Task: estimate the RPBE ΔSCF on r2SCAN+rVV10 geometries result for an I atom (in I3Ti; bonded to Ti, and to Ir of the surface; one of 2 alike) of reacted TiI4 (split into I3Ti (on Ir and O) and I (on Ir)) on Ir(111)-(2×2)-O (θ = 1/4, fcc sites) (coverage 0.98 × 10¹⁴ cm⁻²) (remark: not checked against measurements; other products may be lower).
Answer: core-level I 3d5/2 binding-energy shift (relative to I bonded to Ti in gaseous titanium tetraiodide, after adding the adsorbate-free surface's work function) -1.58 eV

Task: estimate the HSE06 ΔSCF on r2SCAN+rVV10 geometries result for an I atom (in I3Si; bonded to Si; one of 2 alike) of reacted SiI4 (split into I3Si (on Hf and O) and I (on Hf)) on hydroxylated monoclinic HfO2(-111), with 2.3 terminal OH and 2.3 bridging OH per nm² (coverage 0.76 per nm²) (remark: not checked against measurements; other products may be lower).
Answer: I 3d5/2 binding energy minus that of I bonded to Si in gaseous SiI4 -0.93 eV

Task: estimate the RPBE ΔSCF on r2SCAN+rVV10 geometries result for an I atom (bonded to Si) of intact adsorbed SiI4 on Ru(0001)-(2×2) with 0.25 ML of O in hcp sites (coverage 0.99 × 10¹⁴ cm⁻²) (remark: not checked against measurements; at best metastable, as a reacted form is lower; a charge-transfer final state, so the main line may lie higher).
Answer: I 3d5/2 binding energy shift relative to I bonded to Si in gas-phase SiI4 (work function of the adsorbate-free surface added) -2.12 eV